Computed values

At the r2SCAN level, ordered Mg0.5Zn0.5O (C2/m) (+2% strain applied along the [010] axis) shows a maximum distance from Zn to its first-shell neighbors of 2.158 Å and a mean lateral strain ε_lat of -0.479 %.